Calculated properties

| Compound | Symmetry | Case | Theory | Remark | Result |
|---|---|---|---|---|---|
| ZnBeTe2 | Pmn21 | interstitial Be | r2SCAN+rVV10 with HSE06 band edges | - | 0–0 transition energy for electron capture starting from charge state +1 1.65 eV; reorganisation energy λ for electron capture by a centre of charge +1 0.16 eV; ⟨ħω⟩ (e⁻ capture, initial q = +1) 37 meV; emission peak energy for radiative electron capture in charge state +1 1.49 eV; emission bandwidth at 300 K for electron capture by a center of charge +1 0.23 eV |
| triclinic Bi6Ti3TeO18 | P1 | Bi-site Sn, site 1a at 0 0 0 | r2SCAN with HSE06 band edges | - | 0–0 transition energy for electron capture starting from charge state 0 1.88 eV; reorganisation energy λ for electron capture by a centre of charge 0 1.18 eV; ⟨ħω⟩ (e⁻ capture, initial q = 0) 48 meV; lower-bound estimate of the Huang–Rhys parameter S for electron trapping in charge state 0 24.6; classical ΔE_b for nonradiative electron capture at charge 0 0.10 eV; emission peak energy for radiative electron capture in charge state 0 0.69 eV |
| BaHf2O5 | C2/m | Mn on Hf's site, site 4i at 0.46 0 0.29 | r2SCAN with HSE06 band edges | further charges may be stable | 0–0 transition energy for electron capture starting from charge state 0 2.99 eV; reorganisation energy λ for electron capture by a centre of charge 0 1.25 eV; ⟨ħω⟩ (e⁻ capture, initial q = 0) 82 meV; lower-bound estimate of the Huang–Rhys parameter S for electron trapping in charge state 0 15.4; classical ΔE_b for nonradiative electron capture at charge 0 0.60 eV; emission peak energy for radiative electron capture in charge state 0 1.73 eV |
| tetragonal Sr3BN3 | P4/mmm | B vacancy | r2SCAN with HSE06 band edges | - | zero-phonon line energy E_ZPL for capture of a hole by the defect with charge 0 0.83 eV |
| tetragonal YNbO4 | - | interstitial Nb | r2SCAN with HSE06 band edges | - | zero-phonon line energy E_ZPL for capture of a hole by the defect with charge +3 2.83 eV; relaxation energy E_rel (hole capture, initial charge +3) 1.44 eV; vertical emission energy for radiative hole capture by the +3 state 1.39 eV; emission FWHM at 300 K for hole capture in charge state +3 0.79 eV |